r2SCAN gives Li₄Ge₂Si₃O₁₂ [R3̄c, rhombohedral] an energy of formation of -2.4 eV per atom.

PBEsol gives Nb12InSn3 [Pmmm] an energy of formation of -0.2 eV per atom.

r2SCAN gives Ca₅Sb₃ [P6₃/mcm, hexagonal] an energy of formation of -1.2 eV per atom.

r2SCAN predicts that TiSi₂O₆ [C2/c, monoclinic] has an energy of formation of -3.1 eV per atom.

As measured, HfC (Fm-3m) has a formation enthalpy of -230.1 kJ/mol (298 K). r2SCAN predicts that rock-salt HfC [Fm-3m] has an energy of formation of -1.1 eV per atom.

Experimentally, MoZnO4 (P-1) has a formation enthalpy of -1139.7 kJ/mol. HSE06 gives MoZnO₄ [P1̄, triclinic] an energy of formation of -1.8 eV per atom.

r2SCAN gives InMg₂AgSe₄ [Pmn2₁, orthorhombic] an energy of formation of -1.0 eV per atom.

r2SCAN predicts that V₁₆Ni₄Cu₃PbO₄₈ [C2, monoclinic] has an energy of formation of -2.2 eV per atom.

r2SCAN predicts that CdGe₂O₅ [P1̄, triclinic] has an energy of formation of -1.7 eV per atom.

r2SCAN+U predicts that CrAl₂F₉ [P3̄m1, trigonal] has an energy of formation of -3.6 eV per atom.

r2SCAN+rVV10 predicts that Na2Pb2S3 [C2/m] has an energy of formation of -0.9 eV per atom.

rev-vdW-DF2 gives As₂Te₂S [R3̄m, rhombohedral] an energy of formation of -0.1 eV per atom.

r2SCAN predicts that Hg₈CoAs₇P₈ [P1, triclinic] has an energy of formation of 0.1 eV per atom.

HSE06 gives GaCd₂PN₄ [I4̄, tetragonal] an energy of formation of -0.2 eV per atom.

r2SCAN+rVV10 gives Hg₃Cu₂S₄ [C2/c, monoclinic] an energy of formation of -0.2 eV per atom.

r2SCAN+rVV10 predicts that HgSb₂ [P3̄m1, trigonal] has an energy of formation of 0.0 eV per atom.